Calculated properties

Within HSE06 hybrid DFT, Fe at the Si position (Fe(Si)) in 3C-SiC (3C polytype, charge +1, spin 1/2, about D2d symmetry, nucleus: Si with 4 C at 1.88 to 1.89 Å, 4.36 Å from the atom with the most spin, mean of 2 alike) (remark: the ground state is unsure; may be spin-contaminated; the isotropic part lacks core polarization) is found to have an isotropic ²⁹Si hyperfine coupling a of -1.07 MHz and an axial ²⁹Si hyperfine coupling b (A∥ = a + 2b) of -0.26 MHz. Within HSE06 hybrid DFT, the Zn-Ni pair (Zn(Si)–Ni(i)) in diamond cubic Si [Fd-3m] (charge 0, spin 1, about C3v symmetry, nucleus: Si with 3 Si at 2.34 to 2.36 Å, 1 Ni at 2.49 Å and 1 Zn at 2.51 Å, 2.49 Å from the atom with the most spin, mean of 3 alike) (remark: the ground state is unsure; the isotropic part lacks core polarization) is found to have an isotropic ²⁹Si hyperfine coupling a of -43.9 MHz and an axial ²⁹Si hyperfine coupling b (A∥ = a + 2b) of -9.25 MHz.